DFT results

CoGe2(201) slab in Cmce, No. 64, top layer Ge, then Co2Ge2 / r2SCAN meta-GGA / out-of-plane displacement of outer germanium atoms (positive away from the slab centre): -0.07 angstrom
MgCrPd6 in P4/mmm, (112) surface, ending in MgCrPd6 over MgCrPd6 / r2SCAN meta-GGA / out-of-plane displacement of outer palladium atoms (positive away from the slab centre): -0.02 angstrom / out-of-plane displacement of outer chromium atoms (positive away from the slab centre): -0.06 angstrom / out-of-plane displacement of outer magnesium atoms (positive away from the slab centre): 0.01 angstrom
PtSe2(0001) slab in R-3m, No. 166, top layer Se, then Pt, Se and Se / r2SCAN+rVV10 / out-of-plane displacement of outer selenium atoms (positive away from the slab centre): -0.02 angstrom
CaIr2Si2(101) slab in I4/mmm, No. 139, top layer Si, then Ir / r2SCAN meta-GGA / out-of-plane displacement of outer silicon atoms (positive away from the slab centre): 0.21 angstrom
VSiF6(01-12) slab in R-3, No. 148, top layer F, then 2 F / r2SCAN+U / out-of-plane displacement of outer fluorine atoms (positive away from the slab centre): -0.04 angstrom
Mn4CoAl5(105) slab in P4/mmm, No. 123, top layer Mn4CoAl5, then Mn4CoAl5 / r2SCAN meta-GGA / out-of-plane displacement of outer cobalt atoms (positive away from the slab centre): 0.05 angstrom
Gd2NiO4 in I4/mmm, (110) surface, ending in half a plane of O over Gd2NiO2 / r2SCAN+U / out-of-plane displacement of outer oxygen atoms (positive away from the slab centre): -0.26 angstrom
fcc La in Fm-3m, (100) surface, ending in La over La / r2SCAN meta-GGA / out-of-plane displacement of outer lanthanum atoms (positive away from the slab centre): -0.28 angstrom
Tb2Cu2In(100) slab in P4/mbm, No. 127, top layer Tb, then Cu / r2SCAN meta-GGA / out-of-plane displacement of outer terbium atoms (positive away from the slab centre): -0.17 angstrom
Pt6Si5 in P21/m, (10-1) surface, ending in Pt (out of PtSi) over PtSi, Si (out of PtSi) and PtSi / r2SCAN meta-GGA / out-of-plane displacement of outer platinum atoms (positive away from the slab centre): -0.20 angstrom
calcite CaCO3 in R-3c, (10-14) surface, ending in O over CaCO / r2SCAN meta-GGA / out-of-plane displacement of outer oxygen atoms (positive away from the slab centre): -0.08 angstrom
CaMg2Ga in Cmcm, (001) surface, ending in Mg over CaGa / r2SCAN meta-GGA / out-of-plane displacement of outer magnesium atoms (positive away from the slab centre): -0.09 angstrom
ZnTa2O6(110) slab in Imm2, No. 44, top layer a half-occupied layer of O, then O and Ta / r2SCAN meta-GGA / out-of-plane displacement of outer oxygen atoms (positive away from the slab centre): 0.36 angstrom
Pt2Sn3 in P63/mmc, (10-10) surface, ending in half a plane of Sn over PtSn / r2SCAN meta-GGA / out-of-plane displacement of outer tin atoms (positive away from the slab centre): -0.39 angstrom
Ca5Se4S(105) slab in Immm, No. 71, top layer Ca5Se4S, then Ca5Se4S / r2SCAN+rVV10 / out-of-plane displacement of outer calcium atoms (positive away from the slab centre): -0.08 angstrom / out-of-plane displacement of outer selenium atoms (positive away from the slab centre): 0.07 angstrom / out-of-plane displacement of outer sulfur atoms (positive away from the slab centre): -0.05 angstrom
C14H18O12S2Zn(010) slab in P-1, No. 2, top layer H (out of H3O), then O, H, H2O (out of H3O) and H / r2SCAN+rVV10 / out-of-plane displacement of outer hydrogen atoms (positive away from the slab centre): -0.33 angstrom
Ni2Ge3O8(110) slab in C2/m, No. 12, top layer O, then O and Ni / r2SCAN+U / out-of-plane displacement of outer oxygen atoms (positive away from the slab centre): 0.05 angstrom
BaCr(PO4)2(001) slab in C2/m, No. 12, top layer a half-occupied layer of Ba, then O / r2SCAN meta-GGA / out-of-plane displacement of outer barium atoms (positive away from the slab centre): -0.37 angstrom
CaMg2N2 in P-3m1, (10-11) surface, ending in Mg over N / r2SCAN meta-GGA / out-of-plane displacement of outer magnesium atoms (positive away from the slab centre): -0.14 angstrom
Pd4B(11-1) slab in C2/c, No. 15, top layer Pd, then Pd, Pd and PdB / r2SCAN meta-GGA / out-of-plane displacement of outer palladium atoms (positive away from the slab centre): -0.12 angstrom
orthorhombic CaNbO3(001) slab, top layer 2 O, then O / r2SCAN meta-GGA / out-of-plane displacement of outer oxygen atoms (positive away from the slab centre): -0.22 angstrom
BaMn2F6(10-11) slab in P-31m, No. 162, top layer F, then F and Mn / r2SCAN+U / out-of-plane displacement of outer fluorine atoms (positive away from the slab centre): -0.09 angstrom
Ti2GeSi(001) slab in P2_1/m, No. 11, top layer Ge, then Ti / r2SCAN meta-GGA / out-of-plane displacement of outer germanium atoms (positive away from the slab centre): -0.01 angstrom
AlVW2O8(010) slab in P2/c, No. 13, top layer 4 O, then AlV / r2SCAN+U / out-of-plane displacement of outer oxygen atoms (positive away from the slab centre): -0.01 angstrom
ZnSe(100) slab in Fm-3m, No. 225, top layer ZnSe, then ZnSe / r2SCAN meta-GGA / out-of-plane displacement of outer zinc atoms (positive away from the slab centre): -0.17 angstrom / out-of-plane displacement of outer selenium atoms (positive away from the slab centre): 0.16 angstrom
W(PO4)F(11-1) slab in C2/c, No. 15, top layer O, then P / r2SCAN+U / out-of-plane displacement of outer oxygen atoms (positive away from the slab centre): 0.13 angstrom
Fe3CoAl4(104) slab in P4/mmm, No. 123, top layer Fe3CoAl4, then Fe3CoAl4 / r2SCAN meta-GGA / out-of-plane displacement of outer aluminum atoms (positive away from the slab centre): 0.12 angstrom / out-of-plane displacement of outer iron atoms (positive away from the slab centre): -0.08 angstrom / out-of-plane displacement of outer cobalt atoms (positive away from the slab centre): 0.03 angstrom
K2Te3 in Pnma, (201) surface, ending in 2 Te over Te / r2SCAN+rVV10 / out-of-plane displacement of outer tellurium atoms (positive away from the slab centre): -0.09 angstrom
Zn3BeS4(100) slab in P-43m, No. 215, top layer a half-occupied layer of Zn, then 2 S / r2SCAN meta-GGA / out-of-plane displacement of outer zinc atoms (positive away from the slab centre): -1.04 angstrom
In3VO6(14-50) slab in R-3, No. 148, top layer O (out of InO2), then O, InO (out of InO2) and In2O3 / r2SCAN meta-GGA / out-of-plane displacement of outer oxygen atoms (positive away from the slab centre): -0.05 angstrom
Ba6Bi3O in Cmc21, (110) surface, ending in Ba over Bi and Ba / r2SCAN+rVV10 / out-of-plane displacement of outer barium atoms (positive away from the slab centre): -0.08 angstrom
MnCoRhGa(110) slab in F-43m, No. 216, top layer MnCoRhGa, then MnCoRhGa / r2SCAN meta-GGA / out-of-plane displacement of outer gallium atoms (positive away from the slab centre): 0.04 angstrom / out-of-plane displacement of outer rhodium atoms (positive away from the slab centre): -0.09 angstrom / out-of-plane displacement of outer manganese atoms (positive away from the slab centre): 0.07 angstrom / out-of-plane displacement of outer cobalt atoms (positive away from the slab centre): -0.10 angstrom